Mg2C3 (Pnnm, #58), rhenium at the magnesium position (Re(Mg)), 6.25% Re doping | r2SCAN+D3(BJ) | calculated gap between filled and empty levels: 0.106 eV